Calculated properties

hexagonal Ir2Si3 [P63/mmc] by r2SCAN -> computed band gap 0.00 eV
Mg2Ir5InSi2 [P4/mbm] by r2SCAN -> N_5d(E_F) of Ir in states/(eV·Ir atom) 0.33, N_5s(E_F) of In in states/(eV·In atom) 0.029, N_5p(E_F) of In in states/(eV·In atom) 0.26, N_3p(E_F) of Si in states/(eV·Si atom) 0.14
triclinic C10H8Cl4N2Zn [P-1] by r2SCAN+SOC -> r2SCAN band gap with spin-orbit coupling 3.65 eV
tetragonal Sr8Sb4OF2 [I4/mmm] by r2SCAN+rVV10 -> m* of holes parallel to the (001) plane 0.34 m_0, c-axis hole effective mass 26 m_0
monoclinic Na4CmO4 [C2/m] by r2SCAN -> electron density-of-states effective mass 6.6 m_0, effective density of states at the conduction band edge at 300 K 4.2e+20 per cm³, separation between the lowest conduction band and the next one of the same spin 1.28 eV, hole eff. mass 3.8 m_0, m_dh* 7.4 m_0, effective density of states at the valence band edge at 300 K 5.1e+20 per cm³
tetragonal LaHfRh2 [P4/mmm] by r2SCAN -> enthalpy of formation -0.79 eV/atom
monoclinic ZrTiNb [C2/m] by r2SCAN -> mean Bader charge on zirconium atoms 0.65 e, mean Bader charge on titanium atoms 0.54 e, mean Bader charge on niobium atoms -1.18 e
monoclinic C12H16OSi [P21] by HSE06 -> computed direct band gap 3.93 eV, computed energy gap including spin-orbit interaction 3.93 eV
rhombohedral Ba4LuMn3O12 [R-3m] by r2SCAN+U -> computed band gap 0.00 eV
orthorhombic Cu2Si [Immm] by r2SCAN -> enthalpy of formation 0.03 eV/atom
tetragonal Y2PdZn4Ga3 [P-4m2] by r2SCAN -> wavelength of the dip in reflectivity 410 nm, reflectance at the dip 46 %
ScTi [Pbcm] by r2SCAN -> closest Ti–Ti contact distance 2.77 Å, closest Sc–Ti contact distance 2.88 Å
rhombohedral TlIn2NpBr6 [R3] by r2SCAN+U -> opposite-spin valence band edge below the VBM 0.37 eV, spin splitting between the conduction band edges 0.43 eV
orthorhombic La4Te3S [Cmmm] by r2SCAN+rVV10 -> V_zz at the S nucleus -0.46 ×10²¹ V/m², S quadrupolar asymmetry parameter η_Q 0.26, magnitude of C_Q(S) 0.771 MHz, highest NQR transition frequency for S 0.390 MHz
rhombohedral CsRbPtH2 [R3m] by HSE06 -> computed direct band gap 3.37 eV, computed energy gap including spin-orbit interaction 3.01 eV, computed lowest direct bandgap including spin-orbit interaction 3.05 eV
tetragonal Ti2RuIn [P4/mmm] by r2SCAN -> mean Bader basin volume V_Bader of Ti 11.2 Å³, mean Bader basin volume V_Bader of Ru 21.0 Å³, mean Bader basin volume V_Bader of In 24.3 Å³